{"formula": "germania", "case": "(0001) slab, about 10 Å thick", "xc": "PBE", "electron affinity [eV]": 4.9}
{"formula": "AlGaNP", "sg": "P3m1, no. 156", "case": "(11-20) facet, 5.3 Å film", "xc": "RPBE", "electron affinity [eV]": 4.1}
{"formula": "LiF", "sg": "Fm-3m", "case": "(110) surface, 21.3 Å film", "expt.": "LiF (Fm-3m): electron affinity = 1 eV (nanostructure, 15 nm nanocrystalline film on Si(001), not epitaxial, (e)", "xc": "PBEsol", "electron affinity [eV]": 1.0}
{"formula": "rock-salt lead(II) selenide", "case": "(110) facet, 11.0 Å film", "expt.": "PbSe (Fm-3m): electron affinity = 4.2 eV", "xc": "rVV10", "electron affinity [eV]": 4.6}
{"formula": "β-silicon nitride", "case": "(0001) facet, 4.4 Å film", "expt.": "Si3N4 (amorphous): electron affinity = 2.1 eV", "xc": "PBE", "electron affinity [eV]": 4.5}
{"formula": "Ga3AsSb2", "sg": "Imm2, no. 44", "case": "(010) facet, 19.0 Å film", "xc": "r²SCAN", "electron affinity [eV]": 4.2}
{"formula": "calcium orthoplumbate", "sg": "Pbam, no. 55", "case": "(010) facet, 4.9 Å film", "xc": "PBEsol", "electron affinity [eV]": 3.2}
{"formula": "Re3S4Cl", "sg": "P-1, no. 2", "case": "two-dimensional (2D) nanosheet, 2 layers", "xc": "PBE", "electron affinity [eV]": 5.2}
{"formula": "barium telluride", "case": "(110) slab, about 10 Å thick, with Ca for the outermost Ba", "xc": "HSE06@PBE", "electron affinity [eV]": 2.7}
{"formula": "β-lead(II) fluoride", "case": "(111) facet, 10.2 Å film", "xc": "PBEsol", "electron affinity [eV]": 2.4}
{"formula": "lead selenite", "sg": "P21/m, no. 11", "case": "two-dimensional (2D) nanosheet, 2 layers", "xc": "rev-vdW-DF2", "electron affinity [eV]": 2.9}
{"formula": "Cd2MgTe3", "sg": "P3m1, no. 156", "case": "(11-20) facet, 4.7 Å film", "xc": "PBE", "electron affinity [eV]": 3.4}
{"formula": "AlIn2Cu3O6", "sg": "C2/m, no. 12", "case": "(100) facet, 15.2 Å film", "xc": "PBE", "electron affinity [eV]": 4.6}
{"formula": "CdCl2-type cobalt(II) chloride", "case": "two-dimensional (2D) nanosheet, 2 layers", "xc": "rev-vdW-DF2", "electron affinity [eV]": 6.3}
{"formula": "2H-tin(IV) sulfide", "case": "two-dimensional (2D) nanosheet, 2 layers", "expt.": "SnS2 (P-3m1): electron affinity = 4.16 eV (single crystal, 300 K, slight surface contamination, possible band bending, XPS and IPES)", "xc": "PBEsol+D3(BJ)", "electron affinity [eV]": 5.2}
{"formula": "CsCl-type CsI", "sg": "Pm-3m", "case": "(110) surface, 15.9 Å film", "expt.": "CsI (Pm-3m): electron affinity = 0.1 eV", "xc": "PBE0@PBE", "electron affinity [eV]": 0.9}